Computed values

PdGa [No. 221] by TM → theoretical band gap 0.0 eV
Sc2NiAg [No. 225] by HSE06 → theoretical band gap 0.0 eV
Cs2ThBr6 [No. 164] by HSE06 → theoretical band gap 5.4 eV
H3S2 [No. 1] by LDA → theoretical band gap 3.6 eV
TiAgNiAl [No. 216], on the lattice of TiRhNiAl by BEEF-vdW → theoretical band gap 0.0 eV
Ag2HgGeSSe3 [No. 8] by HSE06 → theoretical band gap 0.7 eV
monoclinic Ga2S3 [Cc], -1.5% uniaxial strain along [010] by M11 → theoretical band gap 7.8 eV; vs expt.: unstrained Ga2S3 (Cc): band gap 3.2 eV
YScSe2 [No. 160] by PBEsol → theoretical band gap 0.0 eV
HfTi2Te6 [No. 162], -3% biaxial strain in the (0001) plane, other dimensions held by rev-vdW-DF2 → theoretical band gap 0.0 eV
MgNbN2 [R-3m] by rev-vdW-DF2 → theoretical band gap 0.0 eV
LaCoPtAs2 [No. 119] by HSE06 → theoretical band gap 0.0 eV
Ni3Sn4 [No. 12], at 5 GPa by r2SCAN → theoretical band gap 0.0 eV; vs expt.: Ni3Sn4 (C2/m) at ambient pressure: band gap 0 eV (metallic, no gap)